Computed values

We ran LAK on r²SCAN geometries on a Zn atom (bonded to 4 O; 2.61 Å from the defect) at an O vacancy holding two H (charge 0; as two H on metals; the missing O was bonded to 2 In and 2 Zn; nearest metals Zn at 2.1 Å, Zn at 2.1 Å, In at 2.2 Å, In at 2.8 Å and Zn at 3.2 Å) in amorphous indium-zinc oxide (1:5 In:Zn) (remark: such values missed their lab check; a learned potential made the glass) and found that its nuclear quadrupole coupling constant C_Q of ⁶⁷Zn is 26.5 MHz.